First-principles data

When an In atom (bonded to 4 O; to 5 O without the defect; 2.56 Å from the defect) at an O vacancy holding one H (charge -1; as H on metal; the missing O was bonded to 4 In; nearest metals In at 1.7 Å, In at 1.9 Å, In at 2.6 Å, In at 2.6 Å and In at 4.0 Å) in amorphous indium gallium zinc oxide with an atomic ratio of In:Ga:Zn = 10:1:1 is calculated with LAK on r2SCAN geometries (remark: such values missed their lab check, which had only other elements; a learned potential made the glass; it may ionize in a larger cell; metals trap two of the electrons, and in HSE06 such forms are almost never as stable as charge +1; the sign means little, as η is near 1), the quadrupole coupling C_Q of ¹¹⁵In is 235 MHz.
When an O atom (bonded to C) of intact adsorbed CO on hydroxylated monoclinic HfO2(001), with 7.6 bridging OH per nm² (coverage 0.95 per nm²) is calculated with HSE06 ΔSCF on r2SCAN+rVV10 geometries (remark: not checked against measurements; less sure, as electrons probably drifted into a level that the hole pulls down), the core-level O 1s binding-energy shift (relative to O bonded to C in gaseous CO) is -1.84 eV.
When rutile-type TiO2 with 2 substitutional La on the Ti sublattice and 2 interstitial Li per 8-formula-unit cell (most stable ordering identified (P1), optimized at zero stress, undistorted rutile axes labeled so that a ≤ b) is calculated with DFT (LDA) (remark: not checked against measurements; the rutile cell is partly reconstructed; another form of the cell is lower in this method), the lattice constant a is 5.065 Å, the lattice constant b is 5.115 Å, the lattice constant c is 3.153 Å, the volume per formula unit is 38.84 Å³ and the largest deviation of a cell angle from 90° is 13.2 degrees.
We ran rev-vdW-DF2 on the band of the antisymmetric Si-C stretch of CH3 bonded to Mo and Si (one mode per cell) at the reacting site after the step SiMe3(NMe2) → SiMe3* + NMe2* on pristine Mo(110) (cell covering 1.1 square nanometres) (remark: such values missed their lab check in r2SCAN+rVV10; the product may have lower forms) and found that its harmonic wavenumber is 621 cm-1.
We ran HSE06 ΔSCF on r2SCAN+rVV10 geometries on a C atom (bonded to 3 H and N; one of 8 alike) of intact adsorbed Zr(NMe2)4 on Si(100)-(2×1), with one NH2 and one H on each dimer, and every NH2 on the same side of the row (coverage 0.85 per nm²) (remark: not checked against measurements) and found that its core-level C 1s binding-energy shift (relative to C bonded to 3 H and N in gaseous Zr(NMe2)4, a mean over 8 such atoms) is -1.21 eV.
We ran rev-vdW-DF2//r2SCAN+rVV10 on octafluorocyclobutane adsorbed on bare GaN(10-10) (coverage 1.01 per nm², intact) (remark: not checked against measurements) and found that its adsorption energy (negative if bound) is -0.38 eV.
We ran hybrid DFT (HSE06) on the La_{Al}–Cl_{O} complex in sapphire (Al2O3) (charge 0, spin 1/2, about C1 symmetry, nucleus: Cl with 3 Al at 2.13 to 2.25 Å and 1 La at 2.61 Å, part of the defect, 2.61 Å from the atom with the most spin) (remark: this charge is never the stable one; the isotropic part lacks core polarization; in a test radical the isotropic part was over 25% off the all-electron value) and found that its isotropic ³⁵Cl hyperfine coupling a is -2.15 MHz and its axial ³⁵Cl hyperfine coupling b (A∥ = a + 2b) is -0.64 MHz.
When the Si_{Y}–Ca_{Y} complex in cubic Y2O3 (charge -1, spin 1/2, on the Y site with 6 O at a mean 2.28 Å and the Y site with 6 O at a mean 2.28 Å, about C1 symmetry, nucleus: Ca with 6 O at 2.27 to 2.71 Å, part of the defect, 6.62 Å from the atom with the most spin) is calculated with hybrid DFT (HSE06) (remark: this charge is never the stable one), the quadrupole coupling eQVzz/h of ⁴³Ca is 3.96 MHz, the field-gradient asymmetry η is 0.67 and the net spin on the atom (in its Voronoi cell) is 0.000 electrons.
When the gas-phase dissociative ionization e⁻ + SbH2(NEt2) → SbH2 + NEt2⁺ (rearranged) + 2 e⁻ is calculated with B2GP-PLYP-D3(BJ)//ωB97X-D3(BJ) (remark: not checked against measurements), the thermochemical threshold energy at 0 K is 7.08 eV.
When NiCl on Al/Ni-terminated NiAl(110) in the presence of preadsorbed hydrogen (12.8 × 10¹⁴ atoms/cm²) (0.94 nm² of surface per periodic cell) is calculated with rev-vdW-DF2 (remark: this method missed its lab check on clean surfaces), the formation energy (against Ni(s), HCl(g) and H2(g)) is -0.68 eV and the change in adsorption energy from the clean surface (positive if weaker) is -0.20 eV.
When the product complex in the Co(SiCl3)(CO)3 + SiCl3CH2CHCH2 silylation channel of the gas-phase Co(CH2CHCH2)(CO)3 + Si2Cl6 reaction (multiplicity = 1) is calculated with ωB97X-D3(BJ), the Co-C distance (bond that the reaction breaks) is 2.10 Å, the Co-C Mayer bond order (bond that the reaction breaks) is 1.16, the Si-Si distance (bond that the reaction breaks) is 5.58 Å, the Si-Si Mayer bond order (bond that the reaction breaks) is 0.00, the Co-Si distance (bond that the reaction forms) is 2.24 Å and the Co-Si Mayer bond order (bond that the reaction forms) is 0.86.
When the 99 O atoms in amorphous indium gallium zinc oxide with an atomic ratio of In:Ga:Zn = 1:2:1 (undefected host, quenched structure no. 5) is calculated with DFT (r2SCAN) (remark: such values missed their lab check; a learned potential made the glass), the mean size of the quadrupole coupling C_Q of ¹⁷O (over all) is 4.11 MHz, the mean size of the quadrupole coupling C_Q of ¹⁷O (over the 65 bonded to 3 metals) is 4.89 MHz and the mean size of the quadrupole coupling C_Q of ¹⁷O (over the 33 bonded to 4 metals) is 2.54 MHz.
We ran harmonic transition-state theory on rev-vdW-DF2 on Rh(CH2CHCH2)3* → Rh(CH2CHCH2)2(CH2CHCH)* + H* on Rh(111) precovered with 7.6 CO/nm² (1.57 nm² of surface per periodic cell) (remark: this method missed its lab check on clean surfaces' barriers; any barrier to entering the layer is left out; may be too fast, as any rise to the separated fragments isn't counted) and found that its log10 of the reaction probability per collision from the gas (300 °C, if the layer doesn't block it) is 0.0.
We ran harmonic transition-state theory on RPBE//rev-vdW-DF2 on the surface step AlCl* + H* → Al* + HCl* on a RuAl(110) surface terminated by both Al and Ru (remark: the path's real top is probably higher; only an estimate, as no saddle converged) and found that its log10 of the forward rate constant in s⁻¹ (200 °C, per site at unit coverages) is -10.0, its log10 of the forward rate constant in s⁻¹ (300 °C, per site at unit coverages) is -5.8, its log10 of the forward rate constant in s⁻¹ (400 °C, per site at unit coverages) is -2.7 and its log10 of the backward rate constant in s⁻¹ (300 °C, per site at unit coverages) is 13.1.
When an Ir(110)/m-ZrO2(001) (P21/c)/Ir(110) capacitor under short-circuit boundary conditions (8 cation planes, film clamped to the polar phase's lattice, twofold axis a along the polar phase's long axis, fcc Ir strained to the film, abrupt single-domain model) is calculated with LDA on r2SCAN+rVV10 geometries (remark: not checked against measurements), the out-of-plane electric field in the film (magnitude) is 0.0 MV/cm.
We ran HSE06-D3(BJ)//r2SCAN+rVV10 on the etch step F(g) → F (on the site's own Si), with the surface's Si-Si parted (the first reaction of F• near the Si-Ge dimer bond of (*GeF)(*Si)2SiF) on Si0.5Ge0.5(100)-(2×1), with one F on each dimer atom (Si site with starting neighbours F 1.59 Å, Si 2.35 Å, Si 2.36 Å, Ge 2.47 Å, cell area 1.22 nm²) (remark: this method missed its lab check on barriers; a barrierless path may exist; a lower path may exist; another bond may react more easily; its electronic state is in doubt; one random arrangement of the alloy; semilocal DFT tends to lower or remove radicals' barriers; the etchant has already bound at the start; the saddle covers only part of the step; the saddle may be that of another motion) and found that its reverse barrier is 1.04 eV.